Simulation summary

compound  symmetry  case  method  remark  effective mass of electrons [m₀]
SnBeLi2S4  I-4, tetragonal  -  r2SCAN meta-GGA  -  0.50
rock-salt BaTe  -  at 1 GPa  BLYP  -  0.36
MnNa2GeS4  I-4, tetragonal  -  HSE06 hybrid DFT  -  0.82
OsNaKO4  I-4, tetragonal  -  DFT (PBEsol)  -  2.66
Ag2AlGaO4  P-6m2  2 + 2 superlattice  r2SCAN meta-GGA  -  0.47
LaLuTa2O8  C2  -  r²SCAN+D3(BJ)  doubtful  1.56
LiRbSe  P-6m2, hexagonal  -  AM05  -  0.28
HfSi2GeO8  Cmm2, orthorhombic  -  DFT (PBEsol)  -  0.43